Compound; Symmetry; Case; Theory; Remark; Result
Hf2Sn3Se10; C2/m; sheet, 1 layer; HSE06+D3(BJ); doubtful; calculated energy band gap 0.41 eV
Ag₂Mn₂TiSe₆; P3̄1m; -; WC; -; net magnetization 0.72 Bohr magnetons per atom
ordered Si₀.₅Ge₀.₁₂₅Sn₀.₃₇₅; R3; -; DFT (r2SCAN); -; "a-axis length 10.16 Å; c-axis lattice parameter 6.249 Å"
Ca₃MnN₃; Cmcm; neutral N vacancy defect (VN) (6-fold site), 56-atom cell, from the pure elements; DFT (r2SCAN); -; defect formation energy 3.67 eV
TaMoFe₄; P3̄m1; (101̄0) facet, 4.0 Å film; PBEsol+SOC; -; "density of electronic states g(E) within roughly 0.2 eV on either side of the Fermi level 1.345 states/eV per atom; largest atomic spin magnetic moment 2.271 μB; largest orbital moment magnitude on any atom 0.083 μB"
AuAsTe; Cm; -; DFT (r2SCAN); -; "density of electronic states g(E) within roughly 0.2 eV on either side of the Fermi level 0.283 states/eV per atom; average band velocity magnitude at E_F 7.384 10⁵ m/s"
ordered In₁.₅Al₀.₅O₃; P6̄m2; (112̄0) facet, 6.8 Å film; DFT-PBEsol; -; conduction band minimum below the vacuum level 4.94 eV
ordered HgSe₀.₅Te₀.₅; Pmn2₁; (100) facet, 4.5 Å film; HSE12; doubtful: it includes the strain energy of another functional's geometry; surface formation energy 0.09 J/m^2
AgCNS; Pnnm; Cd on the Ag site (CdAg), 1 in 8; GW (G0W0 from r2SCAN); -; calculated energy separation between the highest filled and lowest empty states 1.432 eV
VW; Imma; (001) facet, 4.3 Å film; DFT-PBEsol; -; WF 4.79 eV
Hf₂CrB₆; P3̄1m; -; DFT (r2SCAN); -; "density of electronic states g(E) within roughly 0.4 eV on either side of the Fermi level 0.202 states/eV per atom; spin polarization near the Fermi level 57.18 %; largest atomic spin magnetic moment 2.410 μB"
B4As3P; P-43m; -; GW (G0W0 from HSE06); -; "strong-absorption onset (α = 10 μm⁻¹) 4.289 eV; reflectivity at 589 nm 25.22 %; refractive index at 589 nm 3.018; extinction coefficient k at 589 nm 0.000; refractive index at 193 nm 4.983; extinction coefficient k at 193 nm 2.054"
SrCu₂O₃; Pmmn; As on the O site (AsO) (6-fold site), 1 in 24; DFT (r2SCAN); -; substitution energy E_sub 5.90 eV
IrAl₃; P6₃/mmc; In on the Ir site (InIr), 25% In; DFT-PBEsol; -; density of electronic states g(E) within roughly 0.4 eV on either side of the Fermi level 0.226 states/eV per atom
NaMoO₂; P1̄; -; DFT (r2SCAN); -; "calculated width of the largest electronic gap close to E_F 1.196 eV; calculated energy separation between the highest filled and lowest empty states 1.196 eV"
CsKCdSn; Amm2; neutral Cs vacancy defect (VCs), 32-atom cell; hybrid DFT (HSE06); doubtful; total magnetic moment per cell 1 μB
TiPdSi; Pnma; Mn on the Ti site (MnTi), 25% Mn; DFT (r2SCAN); doubtful: the moment doesn't fit the electron count, so bands are partly filled on this k-mesh; "total magnetic moment per cell 3.517 μB; largest atomic spin magnetic moment 3.913 μB"
MnNi₅Sb; P4/mmm; -; DFT (r2SCAN); -; "a-axis length 3.566 Å; c-axis lattice parameter 7.188 Å"
Rh₂B; Pnnm; (001) facet, 9.4 Å film; BLYP; -; calculated energy band gap 0.00 eV
Ni₃Pd₂Ag₃; C2; -; PBEsol+DMFT; -; "largest persistent d-electron local moment in the paramagnet 0.698 μB; largest instantaneous d-electron local moment 1.030 μB; quasiparticle mass enhancement 4.388"
YNi₃Al₂; Cmmm; -; TM; -; density of electronic states g(E) within roughly 0.4 eV on either side of the Fermi level 0.723 states/eV per atom
TaSnSe4; C2/m; sheet, 1 layer; r2SCAN+D3(BJ); -; cleavage energy 0.36 J/m^2
Pb8Sn2S5Se5; P-1; Ga substituting for Sn, 1 in 4; DFT-PBEsol; -; calculated energy separation between the highest filled and lowest empty states 0.000 eV
Zr4FeGa; P4/mcc; neutral Zr vacancy, 24-atom cell, from the pure elements; hybrid DFT (HSE06); doubtful: it includes the strain energy of another functional's geometry; defect formation energy 2.88 eV
Ga2Al3Sb5; I-4m2; (100) surface, 4.3 Å film; DFT-PBEsol; -; surface formation energy 0.51 J/m^2
Sc₃Cu₄Si₂; P6̄2m; (101̄0) facet, 5.5 Å film; DFT-PBEsol; -; WF 3.53 eV
In₅AlAs₃Sb₃; Amm2; Se on the As site (SeAs) (next to 6 In), 1 in 12; hybrid DFT (HSE06); -; density of electronic states g(E) within roughly 0.4 eV on either side of the Fermi level 0.306 states/eV per atom
Pt₇Ag₆; R3̄m; (101̄1) facet, 9.0 Å film; HISS; -; WF 4.47 eV
MgSnPAs; Cc; (010) surface, 4.2 Å film; optPBE-vdW; -; conduction band minimum below the vacuum level 4.26 eV
ordered Mg₀.₂₅Cd₀.₇₅Te; Amm2; Bi on the Cd site (BiCd) (site 1 of 2), 16.7% Bi; r2SCAN+D4; -; "total magnetic moment per cell 0.938 μB; largest atomic spin magnetic moment 0.356 μB"
Ba₂Sr₂Ca₃; P1̄; -; hybrid DFT (HSE06); -; calculated energy band gap 0.00 eV
ScZrCoGe₂; C2/m; -; r2SCAN+rVV10; -; density of electronic states g(E) within roughly 0.4 eV on either side of the Fermi level 0.551 states/eV per atom